Calculated properties

Task: estimate the r2SCAN+rVV10 with HSE06 band edges result for BeS(111)B/Si(111), fit 3.
Answer: valence band lineup (BeS measured from Si) -1.67 eV and conduction band lineup (BeS measured from Si) 1.29 eV

Q: What does r2SCAN+rVV10 give for MnO2(100) grown on Si(100)?
A: The work of separation is 3.04 J m⁻², the shortest distance across the interface is 1.63 Å and the interfacial dipole shift is 1.92 eV.

Task: estimate the r2SCAN+rVV10 with HSE06 band edges result for the TaB(001)/Ca2PI(0001) interface (remark: this method failed a lab check: a barrier's change between two metals on one substrate).
Answer: barrier height ΦBn 0.394 eV and barrier height ΦBp 1.93 eV

Q: What does r2SCAN+rVV10 with HSE06 band edges give for Ca4Sb2O(001)/ScPtSb(100)?
A: The valence band lineup (Ca4Sb2O measured from ScPtSb) is -1.27 eV and the conduction band lineup (Ca4Sb2O measured from ScPtSb) is -0.681 eV.

Task: estimate the r2SCAN+rVV10 result for As2Se3(010) grown on TiS3(001).
Answer: work of separation 0.297 J m⁻², shortest distance across the interface 3.35 Å and interfacial dipole shift -0.0202 eV

Task: estimate the HSE06 with r2SCAN's spin-orbit shift result for Sb2Te2Se on SnS.
Answer: theoretical band gap of SnS 2.13 eV and theoretical band gap of Sb2Te2Se 0.762 eV

Task: estimate the r2SCAN+rVV10 result for HfNBr on Mo0.5W0.5Se2.
Answer: adhesion energy 15.5 meV/Å^2, van der Waals gap 3.55 Å and dipole-induced potential step at the interface -0.0784 eV

Task: estimate the r2SCAN+rVV10 with HSE06 band edges result for ZnGa2S4(100)/AlInN2(010) [wurtzite (10-10)].
Answer: valence band lineup (ZnGa2S4 measured from AlInN2) -0.114 eV and conduction band lineup (ZnGa2S4 measured from AlInN2) 0.943 eV

Task: estimate the r2SCAN+rVV10 with HSE06 band edges result for As2Te3(100)/Sr3Ti2O7(001).
Answer: valence band lineup (As2Te3 measured from Sr3Ti2O7) 0.505 eV and conduction band lineup (As2Te3 measured from Sr3Ti2O7) -2.28 eV

Task: estimate the r2SCAN+rVV10 with HSE06 band edges result for Cu2O(111)/4H SiC(10-10), fit 3.
Answer: valence band lineup (Cu2O measured from SiC) 0.0646 eV and conduction band lineup (Cu2O measured from SiC) -1.12 eV

Q: What does r2SCAN+rVV10 give for a film of Ir(111) on CdF2(110) (fluorite type) (remark: this method failed a lab check: a work of adhesion's change between two substrates)?
A: The work of separation is 1.09 J m⁻², the work of adhesion (lesser of the work of separation and twice the metal surface energy) is 1.09 J m⁻² and the θc is 129 deg.

Task: estimate the HSE06+SOC result for the junction between AlGaP (Al fraction 0.5625) and Al0.9375Ga0.0625As0.3125P0.6875, coherently strained to (001)-oriented GaP.
Answer: conduction band lineup (Al0.9375Ga0.0625As0.3125P0.6875 measured from Al0.5625Ga0.4375P) -0.213 eV, valence band lineup (Al0.5625Ga0.4375P measured from Al0.9375Ga0.0625As0.3125P0.6875) -0.0496 eV, theoretical band gap of Al0.5625Ga0.4375P 2.21 eV and theoretical band gap of Al0.9375Ga0.0625As0.3125P0.6875 1.95 eV

Q: What does HSE06+SOC give for the junction between Zn0.375Cd0.625S0.0625Se0.9375 and Al0.6875Ga0.3125As0.5Sb0.5, coherently strained to (110)-oriented ZnS0.25Te0.75?
A: The valence band lineup (Zn0.375Cd0.625S0.0625Se0.9375 measured from Al0.6875Ga0.3125As0.5Sb0.5) is -1.08 eV, the theoretical band gap of Zn0.375Cd0.625S0.0625Se0.9375 is 1.66 eV and the theoretical band gap of Al0.6875Ga0.3125As0.5Sb0.5 is 1.57 eV.

Q: What does r2SCAN+rVV10 with HSE06 band edges give for a vertical PbO/Cu2WS4 heterostructure of monolayers?
A: The conduction band lineup (PbO measured from Cu2WS4) is 1.82 eV.

Q: What does r2SCAN+rVV10 give for TaO2(100) grown on SiO2(101) (I-42d)?
A: The shortest distance across the interface is 1.64 Å.

Q: What does r2SCAN+rVV10 with HSE06 band edges give for the Ag(100)/KSnAs(10-10) interface (remark: this method failed a lab check: a barrier's change between two metals on one substrate)?
A: The barrier height ΦBn is 0.774 eV and the barrier height ΦBp is 0.0873 eV.

Task: estimate the r2SCAN+rVV10 result for body-centered cubic W(100) grown on CaSe(100) (remark: this method failed a lab check: work of separation).
Answer: work of separation 1.36 J m⁻²

Q: What does r2SCAN+rVV10 give for body-centered cubic W(111) grown on FeS2(100) (remark: this method failed a lab check: work of separation)?
A: The work of separation is 2.80 J m⁻².

Q: What does r2SCAN+rVV10 give for a film of Re(0001) on Ti-ended Ti2SC(0001) (211 MAX type)?
A: The work of separation is 4.93 J m⁻², the work of adhesion (lesser of the work of separation and twice the metal surface energy) is 4.93 J m⁻², the θc is 57.5 deg and the interlayer distance at the interface is 2.32 Å.

Task: estimate the r2SCAN+rVV10 result for Co2MnSn(111) grown on GaS(0001).
Answer: shortest distance across the interface 2.21 Å and interfacial dipole shift -0.108 eV

Q: What does r2SCAN+rVV10 give for KH(100) grown on rhombohedral MoS2(0001)?
A: The work of separation is 0.292 J m⁻², the shortest distance across the interface is 3.38 Å and the interfacial dipole shift is -0.991 eV.

Task: estimate the r2SCAN+rVV10 with HSE06 band edges result for the monoclinic MoO2(010)/LaSF(001) interface, fit 2 (remark: this method failed a lab check: a barrier's change between two metals on one substrate).
Answer: barrier height ΦBn 0.138 eV and barrier height ΦBp 2.22 eV

Q: What does r2SCAN+rVV10 give for Mo3Ge(110) grown on BeTe(110)?
A: The shortest distance across the interface is 2.36 Å and the interfacial dipole shift is -0.0756 eV.

Q: What does DFT-r2SCAN give for Ti6InSb (space group Amm2) (partner: Cu(001))?
A: The r²SCAN adhesion energy per unit area on copper (001) is 2.75 J m⁻² and the Wad/W_coh with Cu(001) (r2SCAN) is 0.786.

Q: What does r2SCAN+rVV10 with HSE06 band edges give for InP(111)B/Ge2Sb2Te5(0001)?
A: The valence band lineup (InP measured from Ge2Sb2Te5) is -0.133 eV and the conduction band lineup (InP measured from Ge2Sb2Te5) is 0.916 eV.

Q: What does r2SCAN+rVV10 with HSE06 band edges give for Bi(0001) on TiO2-ended SrTiO3(001) (cubic perovskite structure)?
A: The barrier height ΦBn is 0.812 eV.

Task: estimate the r2SCAN+rVV10 result for MoP(10-10) grown on ScTaO4(010) (remark: this method failed a lab check: work of separation).
Answer: work of separation 0.530 J m⁻²

Task: estimate the r2SCAN+rVV10 result for P213 RuSi(110) on Fm-3m NaF(100), fit 2.
Answer: work of separation 0.446 J m⁻², shortest distance across the interface 1.71 Å and interfacial dipole shift 2.24 eV

Task: estimate the r2SCAN+rVV10 result for Fm-3m Al(100) on R-3m AgInO2(01-12) (remark: this method failed a lab check: work of separation).
Answer: work of separation 2.03 J m⁻²

Q: What does r2SCAN+rVV10 give for a vertical InSe/ZrNI heterostructure of monolayers?
A: The adhesion energy is 13.0 meV/Å^2, the van der Waals gap is 3.64 Å and the dipole-induced potential step at the interface is 0.0893 eV.

Task: estimate the DFT-r2SCAN result for the interface between HfPb and amorphous SiO2 (remark: a learned potential made the glass).
Answer: effective work function 4.18 eV, work function of the separated electrode 4.27 eV and unrelaxed work of adhesion 0.075 J m⁻²

Task: estimate the r2SCAN+rVV10 with HSE06 band edges result for SnWO4(110)/MgCN2(01-12).
Answer: valence band lineup (SnWO4 measured from MgCN2) -0.346 eV and conduction band lineup (SnWO4 measured from MgCN2) -3.59 eV